First-principles data

Q: What does r2SCAN give for an O atom (bonded to 3 In and 1 Zn; 3.44 Å from the defect) at an O vacancy holding one H (charge -1; as H on metal; the missing O was bonded to 1 Ga and 2 Zn; nearest metals Ga at 1.8 Å, Zn at 2.1 Å, Zn at 2.6 Å, In at 2.9 Å and Ga at 3.1 Å) in InGaZnO4 in a low-density amorphous state at 5.53 g/cm³ (remark: such values missed their lab check; a learned potential made the glass; the structure isn't a minimum in HSE06; it may ionize in a larger cell; metals trap two of the electrons, and in HSE06 such forms are almost never as stable as charge +1; includes a lasting rearrangement of the glass)?
A: The ¹⁷O quadrupolar coupling constant C_Q is 1.85 MHz and the asymmetry η_Q of the quadrupole coupling tensor is 0.84.